Calculated properties

At the AM05 level, WNi4 (I4/m) shows a N(E) within ~0.2 eV of E_F of 0.933 states/eV per atom.